r2SCAN predicts that Sr2Ta5Fe4Co2Sb5S2 (I-4m2) has a formation energy of -0.47 eV per atom. r2SCAN gives CrNiSb2 (P-3m1) a formation energy of -0.16 eV per atom. HSE06 predicts that ZrN (P63/mmc) has a formation energy of -1.87 eV per atom. In the lab, ZrN (Fm-3m) shows a formation enthalpy of -87 kcal/mol (298 K). r2SCAN gives Ga<sub>4</sub>As<sub>3</sub>N (#215) a formation energy of -0.28 eV per atom. HSE06 gives Zn<sub>3</sub>Ni<sub>4</sub>Sc<sub>4</sub>Li<sub>3</sub>Sb<sub>7</sub> (#146) a formation energy of -0.69 eV per atom. r2SCAN gives IrRh<sub>6</sub>RuV (#42) a formation energy of -0.18 eV per atom. rev-vdW-DF2 gives ZrMo6O20 (P-1) a formation energy of -2.20 eV per atom. r2SCAN+U gives SrCeCu2O4 (P2/m) a formation energy of -2.40 eV per atom. r2SCANh predicts that TaBaO<sub>2</sub>N (#26) has a formation energy of -2.67 eV per atom. HSE06 gives Lu<sub>3</sub>AlTeO<sub>12</sub>B<sub>2</sub> (#146) a formation energy of -2.83 eV per atom. r2SCAN gives ordered Mg<sub>0.75</sub>Cd<sub>0.25</sub>S (#215) a formation energy of -1.44 eV per atom. r2SCAN gives LaTe (#187) a formation energy of -1.75 eV per atom. When LaTe (Fm-3m) is measured, the formation enthalpy is -279.2 kJ/mol (298 K, Knudsen effusion mass spectrometry). r2SCAN gives LuHfCN (R3m) a formation energy of -1.47 eV per atom. HSE06 predicts that Zn2O(TeO3) (P213) has a formation energy of -1.25 eV per atom. PBEsol gives CuNi<sub>2</sub>CoSi<sub>4</sub> (#166) a formation energy of -0.47 eV per atom. r2SCAN gives Cs3WO3N (P213) a formation energy of -1.78 eV per atom. r2SCAN predicts that L12 Mn3Sb (Pm-3m) has a formation energy of -0.08 eV per atom. optB86b-vdW predicts that GaZnBa<sub>4</sub>N<sub>4</sub> (#2) has a formation energy of -0.63 eV per atom. r2SCAN+rVV10 gives SOF<sub>2</sub> (#31) a formation energy of -1.65 eV per atom. HSE06+D3 gives CdI2-type TiCl<sub>2</sub> (#164) a formation energy of -1.84 eV per atom. As measured, it has a formation enthalpy of -515.5 kJ/mol (298.15 K). r2SCAN+rVV10 predicts that CsPrGaPS2 (Cmcm) has a formation energy of -1.45 eV per atom. r2SCAN+rVV10 predicts that SnCs<sub>2</sub>Te<sub>4</sub> (#5) has a formation energy of -0.68 eV per atom. r2SCAN gives Os<sub>3</sub>ReSi<sub>4</sub> (#146) a formation energy of -0.34 eV per atom. r2SCAN+D4 predicts that Sb<sub>2</sub>TeS<sub>2</sub> (#62) has a formation energy of -0.23 eV per atom.